Calculated properties

DFT-r2SCAN run on NaAcAlNbO6 [R3, #146] finished: net magnetic moment = 0.0 μB per atom
DFT-r2SCAN run on CrGe4 [P4/mmm, #123] (remark: the magnetic order is undecided) finished: largest atomic moment = 2.30 μB, magnetisation = 0.30 T, size of the spin polarisation at Fermi level = 21 %, lead of parallel spins over the best other order = 1 meV per magnetic atom
DFT-r2SCAN run on Ti2Mn3Al [P63/mmc], no spin finished: volume = 13 Å³ per atom
DFT-r2SCAN run on AgPdNbO4 [Imma, #74] finished: volume = 14 Å³ per atom
DFT-r2SCAN run on ZrNiCu2 [Pmmn] finished: formation energy = -0.2 eV per atom
DFT-r2SCAN run on CoPd2ZrO6 [P1, #1] finished: net magnetic moment = 0.0 μB per atom
DFT-r2SCAN run on Co3NiSn2 [P-3m1] finished: density = 9.41 g/cm³, energy above competing phases = 195 meV/atom, cohesive energy = 4.10 eV/atom, states at Fermi level = 0.31 per eV per atom
DD-r²SCANH with spin-orbit coupling run on Bi2O3 [P32, #145] finished: excess of the least direct gap over the band gap by DD-r2SCANH = 0.03 eV
r²SCAN+rVV10 fit to orders, Monte Carlo run on GdBrCl [R3m, #160] finished: Curie temperature by the fit to orders = 334 K
DFT-HSE06 run on orthorhombic NdFeO3 finished: mean altermagnetic splitting in HSE06 = 0.013 eV
DFT-r2SCAN run on SrMg2Ge [Pnma] finished: density = 3.33 g/cm³, energy above competing phases = 211 meV/atom, cohesive energy = 2.54 eV/atom, states at Fermi level = 0.60 per eV per atom
DFT-HSE06 run on Hf2N2Te [Cmc21, #36] finished: formation energy = -1.3 eV per atom
DFT-r2SCAN run on Ga2O3 [Cc, #9] finished: formation energy = -2.0 eV per atom [measured: Ga2O3 (β, monoclinic, C2/m): formation enthalpy -1089.1 kJ/mol]
DFT-r2SCAN run on Cs2ZnSiS4 [C2], (100) surface finished: surface energy = 0.2 J/m²
r²SCAN+rVV10 run on ZnFe2Te4 [I-4, #82] finished: shear modulus = 14 GPa, Young's modulus = 37 GPa
r²SCAN+rVV10 run on MgV2O6 [C2/m, #12] finished: bulk modulus = 97 GPa